Compound & Symmetry & Theory & Volume [Å³/atom] \\
\hline
Mg$_2$OsSi & #194 & r²SCAN & 16.8 \\
CsHgScI6 & P2/m & rev-vdW-DF2 & 43.8 \\
Tl$_6$SbI$_3$ & #225 & GGA-PBE & 58.4 \\
half-Heusler VRuSb & #216 & r²SCAN & 18.1 \\